amorphous Al2O3 surface with an OH density of 7.2 nm⁻², bis(ethylcyclopentadienyl)ruthenium adsorbed on a full inhibitor layer of bis(dimethylamino)dimethylsilane (bound by SiMe2(NMe2)2 + H* → SiC4H12N* + C2H7N; 1.8 per nm²), cell footprint 1.11 nm² by r2SCAN+rVV10 (remark: not checked against measurements; one patch of a glass that a learned potential made; the slab has a lower form) => molecular adsorption energy (negative if bound) -0.71 eV
amorphous SiO2 surface with an OH density of 4.1 nm⁻², tricarbonyl(trimethylenemethane)ruthenium adsorbed, cell footprint 1.45 nm² by rev-vdW-DF2//r2SCAN+rVV10 (remark: not checked against measurements; one patch of a glass that a learned potential made; the reference surface relaxed to a lower form; the slab has a lower form) => molecular adsorption energy (negative if bound) -0.73 eV
Ru(0001)-(2×2)-O (0.25 ML, hcp sites), bis(cyclopentadienyl)ruthenium adsorbed, cell footprint 1.01 nm² by RPBE//r2SCAN+rVV10 (remark: not checked against measurements) => molecular adsorption energy (negative if bound) 0.43 eV
amorphous TiO2 surface with an OH density of 4.1 nm⁻², tricarbonyl(trimethylenemethane)ruthenium adsorbed on a full inhibitor layer of acetic acid (bound by AcOH + OH* → C2H3O2* + H2O; 4.1 per nm²), less one molecule per cell,, cell footprint 1.46 nm² by rev-vdW-DF2//r2SCAN+rVV10 (remark: not checked against measurements; one patch of a glass that a learned potential made) => molecular adsorption energy (negative if bound) -0.69 eV
bare W(110) surface, HfCl4 adsorbed on a full inhibitor layer of 1,2-ethanedithiol (bound by ethanedithiol → C2H4* + 2 S* + H2; 2.0 per nm²), less one molecule per cell,, cell footprint 1.48 nm² by r2SCAN+rVV10 (remark: not checked against measurements) => molecular adsorption energy (negative if bound) -2.18 eV
a-MoO3 surface (4.1 OH nm⁻²) representing the native oxide of molybdenum, acetylacetone (enol) adsorbed, cell footprint 1.46 nm² by rev-vdW-DF2//r2SCAN+rVV10 (remark: not checked against measurements; a structure isn't fully relaxed; one patch of a glass that a learned potential made) => molecular adsorption energy (negative if bound) -0.87 eV
bare Mo(110), diethylzinc adsorbed, 1.12 nm² cell by r2SCAN+rVV10 => molecular adsorption energy (negative if bound) -2.04 eV
amorphous Si3N4 with 4.3 NH2 and 4.3 NH per nm², tetrakis(dimethylamido)hafnium adsorbed on a full inhibitor layer of butylamine (bound by BuNH2 → C4H11N*; 1.7 per nm²), 1.16 nm² cell by HSE06-D3(BJ)//r2SCAN+rVV10 (remark: not checked against measurements; one patch of a glass that a learned potential made; the reference layer relaxed to a lower form; the slab has a lower form) => molecular adsorption energy (negative if bound) -1.21 eV